First-principles data

AlInGa4P4Sb2 (C2) by optB88-vdW (remark: doubtful: it includes the strain energy of another functional's geometry) => enthalpy of mixing ΔH_mix from the Imm2 end members InGa2P2Sb and AlGa2P2Sb -0.064 meV per atom